Computed values

## TaHf2C2N (P6_3/mmc, #194)
r²SCAN results
bulk modulus: 284 GPa

## Cr4YC4 (P4_2/nmc, #137)
r²SCAN results
magnetic moment: 0.00 μB/atom

## thenardite-type Cd2SiO4, neutral vacant O site
r²SCAN results
change of the net moment by a vacancy: 0.00 μB

## ZrB (R-3m), (0001) surface
r²SCAN+rVV10 results
work function: 4.79 eV
observed: ZrB (Fm-3m): work function = 4.5 eV

## BaIrAs2 (P21/m)
r²SCAN results
formation energy: -0.80 eV/atom

## Mo3NbB5 (I4_1/amd, #141)
r²SCAN results
volume: 9.9 Å³/atom

## CrScO3 (R-3, #148)
HSE results
computed least direct gap: 4.79 eV
density: 4.53 g/cm³
energy above competing phases: 52 meV/atom

## AlCo5Te2 (I4/mmm, #139)
r²SCAN results
bulk modulus: 31 GPa

## ThHf2N2 (R-3m), (01-12) surface
r²SCAN results
work function: 3.48 eV

## SrMn4(PO4)6 (R-3)
r²SCAN+U results
volume: 11.8 Å³/atom

## LiCd2Al5Te10 (I-4)
r²SCAN+rVV10 results
volume: 31.8 Å³/atom

## Al3SbTe3 (Pc)
derived from HSE06, and from the study of doping limits (r²SCAN+rVV10, against HSE06's band edges) results
span between the two doping limits: 1.35 eV

## Fe6GaGe (Fm-3m)
r²SCAN results
bulk modulus: 157 GPa

## Au6W7Ta8 (C2/m, #12)
r²SCAN results
volume: 17.0 Å³/atom

## GaTaIr2 (P4/mmm, #123), (111) surface plane, sites: 1
RPA, on RPBE's structures results
adsorption energy of H in the RPA: -0.48 eV

## Ni7Pt4 (P-1)
r²SCAN results
shear modulus: 87 GPa
Young's modulus: 231 GPa

## Ta4N5 (I4/m), (001) surface, slab: large
RPBE results
adsorption energy of H by RPBE: -0.11 eV

## monoclinic GaTlSe2
r²SCAN+rVV10 results
density: 6.47 g/cm³
energy above competing phases: -80 meV/atom
cohesive energy: 3.37 eV/atom
observed: density = 6.4 g/cm³

## InZn14CuS16 (I-42m, #121), (213) surface plane
r²SCAN results
surface energy: 0.76 J/m2

## Zn4Ni5Ge2 (Immm, #71)
r²SCAN results
volume: 12.5 Å³/atom

## Li18Cd11Sn9AsHS39 (P1)
r²SCAN results
density: 3.43 g/cm³
energy above competing phases: 29 meV/atom
cohesive energy: 3.35 eV/atom

## Hg5S5O4 (P1, #1)
r²SCAN+rVV10 results
density: 7.39 g/cm³
energy above competing phases: -11 meV/atom
cohesive energy: 2.84 eV/atom

## Cs3Ga2AlTe6 (I-4m2)
r²SCAN+rVV10 results
magnetic moment: 0.00 μB/atom

## Zn5Cd2Cl12 (P1, #1)
r²SCAN+rVV10 results
computed least direct gap: 1.59 eV